Simulation summary

[r2SCAN ΔSCF on r2SCAN+rVV10 geometries] hydroxylated wurtzite ZnO(0001), with 5.6 bridging OH per nm², surface O atom (bonded to H and 3 Zn; level with the adsorbate-free surface's top heavy atom) beside the adsorbed product of the step OH* + aniline → NHPh* + H2O, coverage 0.92 per nm² (remark: the slab has an unscreened polarization field; the product may have lower forms): O 1s XPS shift due to final-state effects, measured from the substrate's own peak = 0.96 eV